Computed values

* Mg4HfSiO8 (C2/m): HSE06@PBE calculated smallest direct gap 5.117 eV